Calculated properties

Within revTPSS, a (112̄0) slab of In₂Ga₂AlSb₅ (R3m) (9.0-Å-thick slab) (remark: doubtful: it includes the strain energy of another functional's geometry) is found to have a surface energy of 0.4 J/m^2.
Within PW91, a (001) slab of CoNiSi₂ (P2₁) (4.4-Å-thick slab) (remark: doubtful: it includes the strain energy of another functional's geometry) is found to have a surface energy of 1.4 J/m^2.
The (110) surface of zinc-blende AlP (F-43m) (3.9 Å film) was studied in GGA-PBEsol (remark: doubtful: it includes the strain energy of another functional's geometry), where its surface energy equals 0.8 J/m^2.
A (010) slab of TaNbAl₆ (C2/m) (7.7-Å-thick slab) was studied in r²SCAN (remark: doubtful: it includes the strain energy of another functional's geometry), where its surface energy equals 2.2 J/m^2.
A (110) slab of rutile ZnF₂ (P4₂/mnm) (6.8-Å-thick slab) was studied in r²SCAN, where its surface energy equals 0.5 J/m^2.
A (110) slab of CsTlClI (P4mm) (6.8-Å-thick slab) was studied in r²SCAN (remark: doubtful: it includes the strain energy of another functional's geometry), where its surface energy equals 0.1 J/m^2.
A (110) slab of face-centered cubic Hf (9.4-Å-thick slab) was studied in GGA-PBEsol, where its surface energy equals 1.9 J/m^2.
Within PET-OMat-S (machine-learned potential), a (112̄0) slab of ZrSiC₂ (P6₃mc) (8.2-Å-thick slab) (remark: doubtful: the cells may differ in a second way, such as a distortion that only some of them made, so their differences needn't come from the stated change) is found to have a surface energy of 0.9 J/m^2.
Within GGA-PBEsol, a (100) slab of Ni₂GaAs (Pmn2₁) (3.4-Å-thick slab) is found to have a surface energy of 1.3 J/m^2.
A (100) slab of In₂Al₃P₅ (Imm2) (8.0-Å-thick slab) was studied in GGA-PBE (remark: doubtful: it includes the strain energy of another functional's geometry), where its surface energy equals 0.7 J/m^2.
A (112̄0) slab of YAlO₃ (R3̄c) (8.0-Å-thick slab) was studied in PET-OMat-S (machine-learned potential), where its surface energy equals 1.2 J/m^2.
A (100) slab of Ni₂GeSi (Pmn2₁) (3.4-Å-thick slab) was studied in LDA, where its surface energy equals 2.1 J/m^2.
Within EAM (force field), the (11-20) surface of PdNi (P-6m2) (8.0 Å film) is found to have a surface energy of 1.7 J/m^2.
Within rev-vdW-DF2, a (112̄0) slab of Al₅PAs₄ (R3m) (8.0-Å-thick slab) (remark: doubtful: it includes the strain energy of another functional's geometry) is found to have a surface energy of 0.9 J/m^2.
A (101) slab of Zr₂Si (I4/mcm) (6.2-Å-thick slab) was studied in PET-MAD-S 1.6 (machine-learned potential), where its surface energy equals 2.0 J/m^2.
Within GGA-PBE, a (100) slab of Na₂LiTe₃ (Cmcm) (21.1-Å-thick slab) (remark: doubtful: it includes the strain energy of another functional's geometry) is found to have a surface energy of 0.3 J/m^2.
Within GGA-PBE, a (110) slab of rock-salt TiN (Fm3̄m) (7.5-Å-thick slab) is found to have a surface energy of 2.7 J/m^2.
Within PET-OMAD-S (machine-learned potential), a (112̄0) slab of BaTl₂ (P6₃/mmc) (10.5-Å-thick slab) is found to have a surface energy of 0.6 J/m^2.
Within optB88-vdW, the (100) surface of Ag3In (C2/m) (10.1 Å film) (remark: doubtful: it includes the strain energy of another functional's geometry) is found to have a surface energy of 0.8 J/m^2.
Within LDA, the (10-10) surface of hcp Cu (P63/mmc) (6.6 Å film) (remark: doubtful: it includes the strain energy of another functional's geometry) is found to have a surface energy of 1.8 J/m^2. In experiments on Cu (fcc, Fm-3m), the mean surface energy is 1.7 J/m².
A (101) slab of CoNiSi₄ (P4/mmm) (6.2-Å-thick slab) was studied in LDA, where its surface energy equals 1.6 J/m^2.
A (010) slab of Na₂LiRh₃O₆ (C2/m) (4.7-Å-thick slab) was studied in SevenNet-l3i5 (machine-learned potential), where its surface energy equals 1.4 J/m^2.
A (010) slab of CuIn₂ (C2/m) (6.9-Å-thick slab) was studied in GGA-PBEsol, where its surface energy equals 0.6 J/m^2.
Within GGA-PBE, a (112̄0) slab of RhPt (R3̄m) (9.5-Å-thick slab) (remark: doubtful: it includes the strain energy of another functional's geometry) is found to have a surface energy of 2.1 J/m^2.